{"compound": "ZrCoGe", "space_group": "Pnma", "method": "r²SCAN", "theoretical density [g/cm^3]": 7.90, "signed distance to the hull of all other phases (positive above) [meV atom⁻¹]": -54, "crystal binding energy relative to isolated atoms [eV per atom]": 5.44, "total DOS at the Fermi energy [per eV per atom]": 0.64}